crystal	space group	system	theory	remark	E_vac − E_CBM [eV]
(100)-oriented InGa3Al2P6 surface	C2	17.6 Å slab	BEEF-vdW	-	4.42
Y4N2Te3	C2/m	(010) surface, 4.0 Å film	HSEsol	-	3.22
(001)-oriented Bi2SSe2 surface	Pnma	11.5 Å slab	r2SCAN+rVV10	-	4.20
(110)-oriented CeSiO4 surface	I4_1/amd	9.9 Å slab	DFT (PBEsol)	-	5.83
dehydroxylated pyrophyllite (Al2Si4O11)	P-1	sheet, 1 layer	r2SCAN+D3(BJ)	-	2.10
(001)-oriented Na3HoCl6 surface	P2_1/c	20.1 Å slab	DFT (PBEsol)	-	5.67
ordered InSe0.75S0.25	P2/m	2D sheet, 1L nanosheet	vdW-DF2	doubtful	4.93
In3Ga3STe5	Cm	2D sheet, 1L nanosheet	HISS	doubtful	3.71